First-principles data

alpha-alumina, Cu–Ca complex (Cuᵢ–Ca_Al), charge +1, spin 1/2, about C1 symmetry, nucleus: Ca with 6 O at 2.06 to 2.31 Å, part of the defect, 3.86 Å from the atom with the most spin / r²SCAN on HSE06 geometries / C_Q(⁴³Ca): -4.14 MHz / Voronoi atomic spin population ρ: 0.002 electrons
beta-gallium oxide, Li–Ca complex (Li_Ga–Ca_Ga), charge -2, spin 1/2, on the Ga site with 4 O at a mean 1.84 Å and the Ga site with 6 O at a mean 2.00 Å, about C1 symmetry, nucleus: Ca with 6 O at 2.15 to 2.36 Å, part of the defect, 2.28 Å from the atom with the most spin / DD-PBE0 on HSE06 geometries / C_Q(⁴³Ca): -3.59 MHz / Voronoi atomic spin population ρ: -0.002 electrons